First-principles data

Task: estimate the GGA-PBEsol result for BaMo2N4 (P6322).
Answer: enthalpy of formation -0.64 eV per atom

Q: What does HSE give for GaAl3N4 (P-3m1, no. 164)?
A: The enthalpy of formation is -0.87 eV per atom.

Task: estimate the r²SCAN result for SrGa2As2O7 (R32, no. 155).
Answer: magnetic moment per atom 0.00 μ_B/atom

Q: What does HSE give for BaHgSbH (P3m1)?
A: The enthalpy of formation is -0.64 eV per atom.

Q: What does r²SCAN give for Y2ZrTc (Pnma, no. 62)?
A: The enthalpy of formation is -0.07 eV per atom.

Q: What does GGA-PBEsol give for LiCaAuGe (F-43m, no. 216)?
A: The enthalpy of formation is -0.55 eV per atom.

Q: What does r²SCAN, of the electrons alone, at long wavelengths give for Na2W4O13 (C2)?
A: The RI is 2.009 and the Δn is 0.350.

Task: estimate the a learned potential, which relaxed it where DFT didn't result for LuRh2Zn3 (P6/mmm, no. 191).
Answer: relaxed volume (MLIP only) 16.19 Å3/atom, ΔE_f (MLIP-only relaxation) -0.541 eV per atom and ML-potential energy above competing phases at the potential's own optimised structure 54 meV/atom

Q: What does r²SCAN give for FeSe2 (iron diselenide) (Pa-3, no. 205)?
A: The magnetic moment per atom is 0.00 μ_B/atom.

Task: estimate the r²SCAN result for YbAgSn (P-6m2, no. 187).
Answer: magnetic moment per atom 0.00 μ_B/atom

Q: What does r²SCAN give for CsPd2Si2 (I4/mmm, no. 139)?
A: The total solar absorptance of a smooth, flat surface is 48 %, the −Re(ε)/Im(ε) at a wavelength of 800 nm is 0.00, the reflectivity R(λ = 800 nm) is 46 %, the luminous transmittance in daylight (10 nm film) is 35 %, the reflectance contrast between polarisations at 800 nm is 11 points and the ratio of the second-largest to the largest principal plasma energy is 1.

Task: estimate the PBEsol, from the optical spectrum result for YCI (C2/m) (wavelength: 633, thickness: 10).
Answer: ω_p,intra 2.80 eV

Task: estimate the PBEsol, for the best-conducting or the mean polarisation result for CaNiGeH (P4/nmm, no. 129) (wavelength: 633, thickness: 10).
Answer: E_pl of the lowest plasmon mode (best-conducting or average polarization) 14.72 eV

Q: What does r²SCAN+rVV10 give for RbBiS2 (P21/c, no. 14)?
A: The D_calc is 5.19 g/cm3, the energy relative to the most stable decomposition products is 42 meV/atom and the cohesive energy per atom is 3.27 eV per atom.

Q: What does optB86b-vdW give for Zr2PCl2 (P-3m1)?
A: The magnetic moment per atom is 0.00 μ_B/atom.

Task: estimate the r²SCAN result for TiAl7B4 (P-3m1).
Answer: enthalpy of formation -0.21 eV per atom

Q: What does GGA-PBEsol give for Ca3Ag2ZnPb3 (P-6m2, no. 187)?
A: The D_calc is 7.61 g/cm3 and the N(E_F) is 0.41 per eV per atom.

Task: estimate the GGA-PBEsol result for HfZrO4 (HZO) (P-4m2, no. 115).
Answer: V/N 11.0 Å3/atom

Task: estimate the r²SCAN result for YHO (yttrium hydride oxide) (P-43m, no. 215).
Answer: magnetic moment per atom 0.00 μ_B/atom

Q: What does r²SCAN+rVV10 give for CaPdTe (F-43m, no. 216)?
A: The magnetic moment per atom is 0.00 μ_B/atom.

Task: estimate the r²SCAN result for CaNiGaGe (Cmcm, no. 63).
Answer: V/N 18.4 Å3/atom

Q: What does the Wannier-Mott model (on r²SCAN's masses and permittivity) give for NaAlSe2 (I4/mcm, no. 140)?
A: The a_exc (Wannier-Mott) is 12.7 angstrom and the exciton binding energy in the hydrogenic Wannier model is 0.108 eV.

As measured, CsGeCl3 (R3m) has a spontaneous polarisation of 15 μC/cm² (perovskite, 298 K, may be a minimum value from hysteresis loops).
Q: What does r²SCAN+rVV10, at 0 K, by one route give for rhombohedral perovskite cesium germanium trichloride?
A: The P_s is 22.4 μC/cm2.

Q: What does r²SCAN give for CaLaO(BO3) (Pnma, no. 62)?
A: The enthalpy of formation is -3.30 eV per atom.